Within GW (G₀W₀@PBE), GaAl2Sb3 [P3m1] is found to have a computed smallest direct gap of 0.812 eV.
NaCaBr3 [Pm-3m] was studied in GW (G₀W₀@LDA), where its computed smallest direct gap equals 5.510 eV.
Within r2SCAN meta-GGA, Ba2ZrTiO6 [I4mm] (keeping the Pb2ZrTiO6 lattice) is found to have a computed smallest direct gap of 2.858 eV.
CdHgZn2S4 [P3m1] ((0001) plane strained biaxially by +2.4%, remaining dimensions unchanged) was studied in GGA-PBEsol, where its computed smallest direct gap equals 0.622 eV.
Within r2SCAN+rVV10, Mo4S3Te5 [Pm] ((001)-plane biaxial strain: +3%) is found to have a computed smallest direct gap of 0.903 eV.
Within GGA-PBEsol, calcium pyrotantalate (Ca2Ta2O7) [Fd-3m] is found to have a computed smallest direct gap of 2.407 eV.
Ga4PN3 [P-43m] was studied in r2SCAN meta-GGA (remark: doubtful: the gap is so narrow that the bands may be crossed or inverted), where its computed smallest direct gap equals 0.140 eV.
InGaO3 [R32] was studied in optB88-vdW, where its computed smallest direct gap equals 1.534 eV. Experiment gives InGaO3 (β-Ga2O3 type, C2/m) a band gap of 3.3 eV (approximate).